Compound & Symmetry & Method & Hydrogenic donor binding energy [meV] & aB* of a hydrogen-like donor [Å] & Effective static dielectric constant seen by a point charge \\
\hline
monoclinic BiSrO3 & #14 & r²SCAN & 7.3 & 32.1 & 30.5 \\
Cd2ZnTe3 & Cc & r²SCAN+rVV10 & 12.2 & 56.0 & 10.5 \\
orthorhombic In2PbO5 & #63 & r²SCAN & 21.8 & 28.4 & 11.6 \\
cubic BeHg3Te4 & #215 & r²SCAN+rVV10 & 1.9 & 204.1 & 18.8 \\
trigonal barium zincate & #152 & r²SCAN & 40.8 & 13.0 & 13.6 \\
monoclinic SiTeS & #14 & r²SCAN+rVV10 & 204.9 & 5.2 & 6.9 \\
orthorhombic ordered ZnTe0.8Se0.2 & #44 & r²SCAN+rVV10 & 16.2 & 43.4 & 10.3 \\
monoclinic InSbSe & #6 & r²SCAN+rVV10 & 57.4 & 12.9 & 9.7 \\
Na2CuP & Cmcm & r²SCAN & 30.3 & 16.7 & 14.0 \\
orthorhombic lithium metathiogermanate & #36 & r²SCAN & 256.3 & 4.16 & 7.0 \\
InGeS3 & P-31m & r²SCAN+rVV10 & 26.5 & 25.3 & 10.9 \\
rhombohedral Y6TeO12 & #148 & r²SCAN & 98.3 & 5.38 & 14.0 \\